Computed values

When a Si atom (bonded to 3 O at 1.66 to 1.67 Å and 1 Hf at 3.08 Å; 1.4 Å from the defect's centre; 2.6 Å into the amorphous SiO2 from the Si/SiO2 interface at the channel's lower face) at an O vacancy (charge 0; 2.6 Å into the amorphous SiO2 from the SiO2/HfO2 interface nearest the channel's lower face) in a stack of HfO2/SiO2/Si(001) is calculated with HSE06 ΔSCF (remark: atoms' shifts narrowly missed their lab check; one small model of the interface; the frozen core made Si's shifts 12% too large in test molecules), the Si 2p CLS vs. the same atom with the defect absent is -1.39 eV.
We ran r2SCAN ΔSCF on HSE06 geometries on a Si atom (bonded to 1 N at 1.85 Å and 3 Si at 2.33 to 2.45 Å; bonded to the added N; 2.4 Å into the Si from the interface) at a Si dangling bond (backed by three Si) with N in place of the Si (charge 0; 1.8 Å into the Si from the interface) in a stack of nitrided SiO2 layer on (001)-oriented Si (remark: atoms' shifts narrowly missed their lab check; one small model of the interface; the frozen core made Si's shifts 12% too large in test molecules) and found that its Si 2p CLS vs. the same atom with the defect absent is 0.98 eV.
We ran r2SCAN ΔSCF on HSE06 geometries on a Si atom (bonded to 3 Ge at 2.36 to 2.38 Å and 1 Si at 2.38 Å; 5.5 Å from the defect's centre; 6.0 Å into the Si0.5Ge0.5 from the Si0.5Ge0.5/SiO2 interface at the channel's upper face) at interstitial H (charge +1; 8.1 Å into the Si0.5Ge0.5 from the Si0.5Ge0.5/SiO2 interface at the channel's lower face) in a stack of HfO2/SiO2 gate stack on Si0.5Ge0.5(001) biaxially strained to Si (remark: atoms' shifts narrowly missed their lab check; one small model of the interface; the alloy is an ordered stand-in; includes a wider rearrangement of the stack; atoms move off their sites; the frozen core made Si's shifts 12% too large in test molecules) and found that its ΔE_B(Si 2p) with respect to the mean E_B inside the Si0.5Ge0.5 without the defect is 0.20 eV.
We ran r2SCAN ΔSCF on HSE06 geometries on a Si atom (bonded to 4 O at 1.61 to 1.66 Å; 3.1 Å from the defect's centre; 2.0 Å into the amorphous SiO2 from the interface) at a Si dangling bond (backed by three C) (charge -1; 0.2 Å into the 4H-SiC from the interface) in a stack of SiO2/4H-SiC(1-100) interface (remark: atoms' shifts narrowly missed their lab check; one small model of the interface; the frozen core made Si's shifts 12% too large in test molecules) and found that its Si 2p CLS vs. the same atom with the defect absent is -0.82 eV.
We ran r2SCAN ΔSCF on HSE06 geometries on a Si atom (bonded to 3 N at 1.75 to 1.79 Å and 1 Si at 2.43 Å; 1.5 Å from the defect's centre; 0.5 Å into the amorphous Si3N4 from the interface) at an O vacancy (charge 0; 0.3 Å into the amorphous Si3N4 from the interface) in a stack of SiO2-on-Si3N4 structure (remark: atoms' shifts narrowly missed their lab check; one small model of the interface; the frozen core made Si's shifts 12% too large in test molecules) and found that its Si 2p CLS vs. the same atom with the defect absent is -0.63 eV.
We ran HSE06 ΔSCF on a Si atom (bonded to 4 O at 1.60 to 1.68 Å; 4.1 Å from the defect's centre; 0.9 Å into the amorphous SiO2 from the SiO2/Hf0.5Zr0.5O2 interface nearest the channel's lower face) at interstitial H (charge +1; 1.2 Å into the amorphous SiO2 from the SiO2/Hf0.5Zr0.5O2 interface nearest the channel's lower face) in a stack of Hf0.5Zr0.5O2/SiO2/Si(001) (remark: atoms' shifts narrowly missed their lab check; one small model of the interface; the frozen core made Si's shifts 12% too large in test molecules; includes this model's interface dipole) and found that its ΔE_B(Si 2p) referenced to the mean E_B inside the Si without the defect is 4.20 eV.
When silicon-site scandium neighboring a carbon-site vacancy (Sc_{Si}–V_{C}) in 4H-SiC (P6_3mc, hexagonal) (4H polytype, charge +1, on the C site with 4 Si at 1.88 to 1.90 Å and the Si site with 4 C at 1.88 to 1.89 Å, atom: Si with 3 C at 1.83 to 1.86 Å, 2.0 Å from the defect) is calculated with r2SCAN ΔSCF (remark: such values missed their lab check; the frozen core may make Si's shifts 10 to 20% too large), the Si 2p core-level shift relative to the same site in the perfect crystal is 0.53 eV, the Si 2p core-level binding energy shift relative to the average over Si sites in the perfect crystal is 0.51 eV, the Si 2p initial-state CLS vs. the equivalent site in defect-free bulk is 0.99 eV and the core-hole screening component of the silicon 2p XPS chemical shift vs. the same crystallographic site in the defect-free crystal is -0.46 eV.
We ran HSE06 ΔSCF on a Si atom (bonded to 3 O at 1.62 to 1.63 Å and 1 Si at 2.60 Å; 1.3 Å from the defect's centre; 3.5 Å into the amorphous SiO2 from the interface) at an O vacancy (charge 0; 3.4 Å into the amorphous SiO2 from the interface) in a stack of m-HfO2(001) on a-SiO2 (remark: atoms' shifts narrowly missed their lab check; one small model of the interface; the frozen core made Si's shifts 12% too large in test molecules) and found that its Si 2p CLS vs. the same atom with the defect absent is -0.62 eV.
We ran HSE06 ΔSCF on a Si atom (bonded to 3 Si at 2.32 to 2.36 Å and 1 Ge at 2.41 Å; 3.8 Å from the defect's centre; 7.7 Å into the Si0.75Ge0.25 from the interface) at a Ge vacancy (charge -2; 7.7 Å into the Si0.75Ge0.25 from the interface) in a stack of SiO2 on strained Si0.75Ge0.25(001) lattice-matched in plane to Si (remark: atoms' shifts narrowly missed their lab check; one small model of the interface; the alloy is an ordered stand-in; the frozen core made Si's shifts 12% too large in test molecules) and found that its Si 2p CLS vs. the same atom with the defect absent is -0.79 eV.
When a Si atom (bonded to 1 O at 1.61 Å, 1 Cl at 2.06 Å and 2 Ge at 2.36 Å; bonded to the added Cl; 0.4 Å into the Si0.75Ge0.25 from the Si0.75Ge0.25/SiO2 interface at the channel's lower face) at a Si dangling bond (backed by two Ge and one O) with added Cl (charge 0; 0.5 Å into the amorphous SiO2 from the Si0.75Ge0.25/SiO2 interface at the channel's lower face) in a stack of HfO2/SiO2 gate stack on Si0.75Ge0.25(001) biaxially strained to Si is calculated with PBEsol ΔSCF on HSE06 geometries (remark: atoms' shifts narrowly missed their lab check; one small model of the interface; the alloy is an ordered stand-in; the frozen core made Si's shifts 12% too large in test molecules), the Si 2p CLS vs. the same atom with the defect absent is 0.62 eV, the Si 2p chemical shift due to initial-state effects, relative to the same atom in the defect-free system is 0.67 eV and the core-hole screening contribution to the Si 2p shift with respect to the same atom in the absence of the defect is -0.05 eV.
We ran PBEsol ΔSCF on HSE06 geometries on a Si atom (bonded to 4 O at 1.62 to 1.65 Å; 2.8 Å from the defect's centre; 1.1 Å into the amorphous SiO2 from the interface) at an O vacancy with added H (charge +1; 1.0 Å into the amorphous InGaZnO4 from the interface) in a stack of a-SiO2-coated a-InGaZnO4 (model structure 2) (remark: atoms' shifts narrowly missed their lab check; one small model of the interface; includes a wider rearrangement of the stack; the frozen core made Si's shifts 12% too large in test molecules) and found that its Si 2p CLS vs. the same atom with the defect absent is 0.78 eV, its Si 2p chemical shift due to initial-state effects, relative to the same atom in the defect-free system is 0.70 eV and its core-hole screening contribution to the Si 2p shift with respect to the same atom in the absence of the defect is 0.08 eV.
When a Si atom (bonded to 1 P at 2.26 Å and 3 Si at 2.36 to 2.39 Å; bonded to the added P; 2.1 Å into the Si from the interface) at a Si dangling bond (backed by three Si, a centre of the Pb family) with P in place of the Si (charge 0; 0.9 Å into the Si from the interface) in a stack of Si(001)–Si4O5N2 interface is calculated with r2SCAN ΔSCF on HSE06 geometries (remark: atoms' shifts narrowly missed their lab check; one small model of the interface; the frozen core made Si's shifts 12% too large in test molecules), the Si 2p CLS vs. the same atom with the defect absent is 0.44 eV.